First-principles data

In the lab, LiNO3 (R-3c) shows a formation enthalpy of -483.1 kJ/mol (298 K). LAK gives LiNO3 [R-3c] (remark: doubtful: it includes the strain energy of another functional's geometry) an E$_{form}$ of -1.06 eV/atom.